Simulation summary

Ag<sub>8</sub>Pb (space group I4/mmm, no. 139) by BLYP -> electronic DOS in a window of about ±0.2 eV centered on the Fermi energy 0.224 states/eV per atom
Ca<sub>6</sub>Pt<sub>2</sub>Au (space group P-31m, no. 162) by PBEsol+SOC -> electronic DOS in a window of about ±0.2 eV centered on the Fermi energy 0.561 states/eV per atom